Relaxed structures from a DFT study of the reaction 2 PC6H6O3* → PC6H6O2* + PC6H5O3* + HO* at a full inhibitor layer of phenylphosphonic acid (bound by PhPO3H2 → PC6H6O3* + ½ H2; 4.5 per nm²) on bare TiN(100)

They can include metastable forms and reference structures, such as a clean host or a free molecule. Learned potentials proposed many of the starting structures, and made any amorphous part.

A slab (C48H48N80O24P8Ti80), relaxed in r2SCAN+rVV10 with the first 80 atoms held:
288
Lattice="13.3585 0 0 0 13.3585 0 0 0 30" pbc="T T F"
N 0 0 6
N 6.679 0 6
Ti 4.676 0.668 6
Ti 11.355 0.668 6
N 2.672 1.336 6
N 9.351 1.336 6
Ti 0.668 2.004 6
Ti 7.347 2.004 6
N 5.343 2.672 6
N 12.023 2.672 6
Ti 3.34 3.34 6
Ti 10.019 3.34 6
N 1.336 4.008 6
N 8.015 4.008 6
Ti 6.011 4.676 6
Ti 12.691 4.676 6
N 4.008 5.343 6
N 10.687 5.343 6
Ti 2.004 6.011 6
Ti 8.683 6.011 6
N 0 6.679 6
N 6.679 6.679 6
Ti 4.676 7.347 6
Ti 11.355 7.347 6
N 2.672 8.015 6
N 9.351 8.015 6
Ti 0.668 8.683 6
Ti 7.347 8.683 6
N 5.343 9.351 6
N 12.023 9.351 6
Ti 3.34 10.019 6
Ti 10.019 10.019 6
N 1.336 10.687 6
N 8.015 10.687 6
Ti 6.011 11.355 6
Ti 12.691 11.355 6
N 4.008 12.023 6
N 10.687 12.023 6
Ti 2.004 12.691 6
Ti 8.683 12.691 6
Ti 0 0 8.112
Ti 6.679 0 8.112
N 4.676 0.668 8.112
N 11.355 0.668 8.112
Ti 2.672 1.336 8.112
Ti 9.351 1.336 8.112
N 0.668 2.004 8.112
N 7.347 2.004 8.112
Ti 5.343 2.672 8.112
Ti 12.023 2.672 8.112
N 3.34 3.34 8.112
N 10.019 3.34 8.112
Ti 1.336 4.008 8.112
Ti 8.015 4.008 8.112
N 6.011 4.676 8.112
N 12.691 4.676 8.112
Ti 4.008 5.343 8.112
Ti 10.687 5.343 8.112
N 2.004 6.011 8.112
N 8.683 6.011 8.112
Ti 0 6.679 8.112
Ti 6.679 6.679 8.112
N 4.676 7.347 8.112
N 11.355 7.347 8.112
Ti 2.672 8.015 8.112
Ti 9.351 8.015 8.112
N 0.668 8.683 8.112
N 7.347 8.683 8.112
Ti 5.343 9.351 8.112
Ti 12.023 9.351 8.112
N 3.34 10.019 8.112
N 10.019 10.019 8.112
Ti 1.336 10.687 8.112
Ti 8.015 10.687 8.112
N 6.011 11.355 8.112
N 12.691 11.355 8.112
Ti 4.008 12.023 8.112
Ti 10.687 12.023 8.112
N 2.004 12.691 8.112
N 8.683 12.691 8.112
N 6.684 0.001 10.243
Ti 4.677 0.68 10.217
Ti 7.358 1.999 10.228
N 5.347 2.667 10.249
Ti 3.335 3.326 10.213
Ti 6.028 4.654 10.215
Ti 12.687 4.673 10.23
N 4.006 5.339 10.232
Ti 1.975 6 10.216
Ti 8.684 6.011 10.233
N 6.682 6.675 10.226
Ti 4.692 7.343 10.207
Ti 11.343 7.34 10.237
N 2.669 8.011 10.229
Ti 0.646 8.692 10.208
Ti 7.365 8.679 10.214
N 5.343 9.355 10.231
Ti 3.32 10.029 10.213
Ti 10.026 10.024 10.235
N 8.024 10.687 10.24
Ti 6.036 11.36 10.208
Ti 12.693 11.361 10.241
N 4.007 12.027 10.235
Ti 1.98 12.705 10.221
Ti 8.693 12.693 10.227
N -0.001 0.005 10.283
Ti 11.37 0.668 10.251
N 2.667 1.335 10.253
N 9.361 1.335 10.27
Ti 0.661 2.011 10.253
N 12.02 2.673 10.273
Ti 10.015 3.339 10.252
N 1.334 4.005 10.263
N 8.02 4.005 10.269
N 10.683 5.341 10.273
N 13.349 6.681 10.254
N 9.353 8.016 10.27
N 12.015 9.353 10.262
N 1.332 10.691 10.25
N 10.693 12.026 10.273
Ti 4.011 5.343 12.216
Ti 2.68 8.012 12.206
Ti 5.334 9.352 12.219
Ti 4.012 12.026 12.219
N 4.661 0.651 12.289
N 11.379 0.676 12.328
N 7.358 2.007 12.299
Ti 5.345 2.634 12.343
N 3.369 3.349 12.275
N 9.994 3.331 12.338
N 5.978 4.664 12.275
N 12.711 4.689 12.292
N 2.019 6.031 12.342
N 8.681 6.021 12.311
Ti 6.654 6.687 12.293
N 11.321 7.343 12.305
N 4.657 7.354 12.334
N 0.694 8.684 12.265
N 7.321 8.678 12.29
N 10.029 10.024 12.314
Ti 8.006 10.692 12.33
N 5.995 11.343 12.316
N 12.68 11.351 12.318
N 2.037 12.691 12.292
N 8.679 12.678 12.308
Ti 6.686 13.333 12.349
Ti 9.343 1.329 12.381
Ti 2.661 1.36 12.352
N 0.662 2.009 12.353
Ti 12.037 2.675 12.384
Ti 1.362 4.044 12.389
Ti 7.99 4.015 12.399
Ti 10.667 5.355 12.416
Ti 0.006 6.669 12.371
Ti 9.327 8.025 12.388
Ti 12.016 9.357 12.382
N 3.353 10.013 12.357
Ti 1.361 10.661 12.375
Ti 10.69 12.029 12.393
Ti 0.031 13.34 12.445
O 6.638 0.092 14.323
O 6.576 6.541 14.328
O 13.226 6.85 14.341
O 2.609 1.612 14.428
O 1.687 3.99 14.408
O 7.701 4.274 14.419
O 10.773 5.173 14.417
O 12.174 9.169 14.357
O 8.038 10.566 14.366
O 1.27 10.736 14.355
O 9.418 1.091 14.464
O 5.418 2.313 14.464
O 11.957 2.943 14.466
O 9.078 8.252 14.529
O 10.626 12.245 14.512
O 0.306 13.072 14.459
H 6.539 7.8 14.973
H 3.583 0.69 15.053
P 5.709 0.962 15.136
H 5.294 3.667 15.111
P 6.77 5.241 15.114
H 9.542 2.408 15.194
H 13.146 2.444 15.243
P 1.926 2.733 15.227
H 2.065 7.464 15.176
P 12.621 7.968 15.175
P 8.117 9.26 15.163
P 0.613 11.793 15.234
H 8.117 11.832 15.22
O 4.389 0.141 15.339
P 11.077 3.939 15.255
O 5.334 4.655 15.335
O 6.642 8.762 15.308
P 9.75 13.215 15.322
H 11.848 11.585 15.367
H 10.532 7.703 15.507
H 3.344 10.951 15.63
O 9.784 3.227 15.73
O 0.59 2.211 15.814
O 12.639 11.338 15.925
O 8.48 12.513 15.858
H 0.225 5.287 16.02
O 11.363 7.522 16.009
H 12.386 0.815 16.06
H 9.385 5.998 16.091
C 1.825 7.883 16.148
H 7.41 3.046 16.316
H 10.662 10.041 16.314
C 0.511 8.272 16.422
H 2.793 5.2 16.49
C 2.982 11.323 16.579
C 2.803 3.072 16.747
C 7.355 5.735 16.728
C 1.699 11.863 16.667
C 6.335 1.251 16.791
C 11.806 4.39 16.83
C 8.611 9.659 16.834
C 10.477 0.342 16.885
C 13.024 5.063 16.92
C 8.689 6.092 16.914
H 3.821 7.667 16.906
C 11.785 0.804 16.953
C 7.08 2.384 17.103
C 2.802 7.969 17.129
C 9.925 10.043 17.107
C 2.994 4.382 17.172
H 2.87 0.992 17.324
C 3.035 2.017 17.634
H 5.426 5.548 17.638
H 6.647 9.362 17.64
H 4.756 10.768 17.634
H 5.439 12.825 17.564
C 0.188 8.756 17.687
C 3.774 11.22 17.713
C 6.011 0.35 17.805
C 6.453 5.851 17.785
H 10.182 3.53 17.937
H 12.524 9.031 17.908
C 7.659 9.681 17.853
C 1.218 12.268 17.914
C 11.108 4.083 18.001
H 0.2 12.616 18.002
H 8.703 13.246 18.013
C 9.717 0.258 18.054
C 12.327 1.21 18.164
H 13.333 1.611 18.186
C 0.149 5.457 18.159
H 1.079 6.003 18.219
C 9.119 6.555 18.151
H 10.156 6.837 18.279
C 7.426 2.655 18.422
C 2.467 8.437 18.396
C 10.28 10.444 18.385
C 3.404 4.636 18.475
H 11.292 10.783 18.577
H 7.98 3.557 18.653
C 1.165 8.836 18.671
H 3.517 5.662 18.809
C 3.455 2.276 18.93
C 3.309 11.676 18.94
C 6.887 6.303 19.023
C 2.025 12.199 19.04
C 6.382 0.604 19.116
C 8.02 10.081 19.133
C 11.602 4.471 19.238
C 8.221 6.653 19.207
H 3.227 8.501 19.166
C 10.275 0.627 19.27
C 11.577 1.105 19.329
C 12.798 5.169 19.319
C 7.062 1.775 19.432
C 3.637 3.588 19.353
C 9.329 10.461 19.4
H 3.634 1.451 19.607
H 0.907 9.205 19.657
H 6.184 6.372 19.847
H 3.936 11.598 19.822
H 7.278 10.087 19.924
H 6.116 13.256 19.896
H 1.638 12.531 19.998
H 11.044 4.226 20.135
H 9.679 0.545 20.172
H 8.561 7.015 20.171
H 12.004 1.417 20.276
H 13.184 5.487 20.281
H 3.955 3.791 20.37
H 9.608 10.789 20.395
H 7.325 1.994 20.461
